DFT results

According to DD-PBE0 on r²SCAN geometries, interstitial W in amorphous GeSe (in charge state 0, mean value across supercells) (remark: not checked against measurements; a learned potential made the glass; a saddle is unconfirmed; a lower path may be missing) has an effective migration barrier over 10 Å, measured from the lowest site of 3.06 eV.
At the r²SCAN+rVV10 on r²SCAN geometries level, an extra Ir atom in amorphous MgAl2O4 (charge 0, mean over cells) (remark: not checked against measurements; a learned potential made the glass; a lower path may be missing) shows an effective migration barrier over 10 Å, measured from the lowest site of 2.56 eV.
At the DD-PBE0 on r²SCAN geometries level, an interstitial metal atom, Be, in a-SiN:H with hydrogen concentration of 20 at.% (in charge state 0, mean value across supercells) (remark: not checked against measurements; the glass is a bond-switching model; a lower path may be missing; may be too low, as a lower state was found; the guest binds to a flaw of the glass in some cells) shows an effective migration barrier over 10 Å, measured from the lowest site of 3.10 eV.
At the DD-PBE0 on r²SCAN geometries level, an extra K atom in amorphous Ta3N5 (charge +1, mean over cells) (remark: not checked against measurements; a learned potential made the glass; a lower path may be missing; the glass settles at the lowest site, which raises the barrier) shows an effective migration barrier over 10 Å, measured from the lowest site of 5.74 eV.
According to r²SCAN+rVV10 on r²SCAN geometries, interstitial Co in amorphous SrTiO3 (in charge state +2, mean value across supercells) (remark: not checked against measurements; a learned potential made the glass) has an effective migration barrier over 10 Å, measured from the lowest site of 2.08 eV.
At the r²SCAN+rVV10 on r²SCAN geometries level, one additional Rh atom in an amorphous SiOₓ network with x = 1.75 (in charge state +1, mean value across supercells) (remark: not checked against measurements; the glass is a bond-switching model; an electronic state is unsure) shows an effective migration barrier over 10 Å, measured from the lowest site of 2.98 eV.
According to PBEsol on r²SCAN geometries, an interstitial Mo atom in normal-density a-SiO2 generated by bond switching (in charge state +1, mean value across supercells) (remark: not checked against measurements; the glass is a bond-switching model) has an effective migration barrier over 10 Å, measured from the lowest site of 0.76 eV.
At the r²SCAN+rVV10 on r²SCAN geometries level, interstitial Ir in amorphous CaMgSi2O6 (in charge state +1, mean value across supercells) (remark: not checked against measurements; a learned potential made the glass) shows an effective migration barrier over 10 Å, measured from the lowest site of 3.11 eV.